Simulation summary

* adsorbate-free Mo(110) against non-crystalline Si₃N₄ with 4.3 NH₂ and 4.3 NH per square nanometre, initial uptake of MoCl5 after the inhibitor C6H6 (100 Pa; a layer with a one-molecule gap in each cell wherever it stays), precursor at 10 Pa: transition-state theory on rev-vdW-DF2//r²SCAN+rVV10 (no better than guessing on published processes) (remark: this method missed its lab check on sticking probabilities; first steps on ideal surfaces, not a film's selectivity; one patch of a glass that a learned potential made; the limits are for a further step that takes 1 s or no time; the slab has a lower form; this approach missed its lab check on selectivity; uptake on Mo(110) may be too high; uptake on Si3N4 may be too high) minimum log10 ratio of the uptake rate on Mo(110) to that on Si₃N₄ at 550 °C 0.4, upper limit of log10(R_Mo(110)/R_Si₃N₄) for uptake at 550 °C 1.4